Simulation summary

compound; symmetry; theory; remark; result
Al4PtTb2Si2; I4/mmm; r2SCAN meta-GGA; 4f moments left out; magnetization M 0.00 μ_B/atom
Sn4Mg4Ca3; Immm; r2SCAN meta-GGA; -; "G-modulus 31 GPa; E-modulus 76 GPa"